Simulation summary

ScCu2Zn [Fm-3m] by r2SCAN -> formation energy per atom -0.27 eV atom⁻¹
Co3Cu2Ni [C2/m] by SOGGA11 (remark: doubtful: it includes the strain energy of another functional's geometry) -> formation energy per atom 0.17 eV atom⁻¹
Be2Hg3S4Se [Imm2] by PBEsol+D3(BJ) (remark: doubtful: it includes the strain energy of another functional's geometry) -> formation energy per atom -0.47 eV atom⁻¹
ScZr2Rh4Zn [R-3m] by TM (remark: doubtful: it includes the strain energy of another functional's geometry) -> formation energy per atom -0.80 eV atom⁻¹
V6CuTeSe [P-6] by HSE06 -> formation energy per atom -0.04 eV atom⁻¹
PdWS2Se2 [C2/m] by PET-OMat-S (machine-learned potential) (remark: doubtful: it includes the strain energy of another functional's geometry) -> formation energy per atom -0.25 eV atom⁻¹
Co2Pd2Ni3 [Imm2] by PET-OMat-S (machine-learned potential) -> formation energy per atom 0.04 eV atom⁻¹
NbW3S4Se4 [Imm2] by rVV10 -> formation energy per atom -0.74 eV atom⁻¹
NbRuMo6 [P4/mmm] by PET-OMat-S (machine-learned potential) -> formation energy per atom 0.04 eV atom⁻¹
Zr2IrRu3 [R-3m] by vdW-DF-C09 (remark: doubtful: it includes the strain energy of another functional's geometry) -> formation energy per atom -0.44 eV atom⁻¹
Mg3La4Sn [R-3m] by WC (remark: doubtful: it includes the strain energy of another functional's geometry) -> formation energy per atom -0.27 eV atom⁻¹
Fe7AlN2 [P4/mmm] by SCAN (remark: doubtful) -> formation energy per atom -0.19 eV atom⁻¹
Zr4CrCN4 [Imm2] by N12 (remark: doubtful: it includes the strain energy of another functional's geometry) -> formation energy per atom -1.24 eV atom⁻¹
Cs2ZnSnTeSe3 [Cm] by MACE-MPA-0 (machine-learned potential) -> formation energy per atom -0.78 eV atom⁻¹
V2Fe3Co [P63/mmc] by MACE-MPA-0 (machine-learned potential) -> formation energy per atom -0.04 eV atom⁻¹
Mn2Ir4GaAl [P4/mmm] by LDA -> formation energy per atom -0.34 eV atom⁻¹